Computed values

We ran DFT (r2SCAN) on Au2Cu2InSn (I4mm) (+3.38% shear strain between [110] and [001]) and found that its average nearest-neighbor distance ⟨dNN⟩ is 2.685 Å, its smallest first-neighbour distance of tin is 2.761 Å and its maximum first-shell Sn–neighbour separation r_max is 2.978 Å.
When WC-type CrC (P-6m2) (-3% equibiaxial strain in (0001), other strain components zero) is calculated with DFT-PBEsol, the average nearest-neighbor distance ⟨dNN⟩ is 1.983 Å, the smallest first-neighbour distance of chromium is 1.983 Å and the maximum first-shell Cr–neighbour separation r_max is 1.983 Å.